Computed values

Formula	Symmetry	Functional	Average distance between V and its 11 nearest neighbours [angstrom]
W3V2ZrSi3	Amm2, No. 38	r²SCAN	2.784